DFT results

1. HLaTe (11-20) (P-6m2, no. 187): DFT (r2SCAN) surface energy σ 0.82 J/m2
2. CuIn5Te8 (I-4m2), (101) surface: r2SCAN+rVV10 surface energy σ 0.53 J/m2